DFT results

When the recoil ejection of InF from the surface of initially bare amorphous InGaZnO4, then modified (added HF: 7.7 per nm²) (kick along the outward normal to the group InF as a whole, which has 3 In-O and 2 In-F bonds to the surface and whose In lies 1.80 Å below the highest atom, 1.16 nm² cell at 0 K) is calculated with r²SCAN molecular dynamics (remark: not checked against measurements; a learned potential made the glass), the estimated outward kinetic energy of the ejected InF2(OH) after a recoil of 9.772 eV is 1.40 eV and the estimated outward kinetic energy of the ejected InF2(OH) after a recoil of 13.43 eV is 4.14 eV.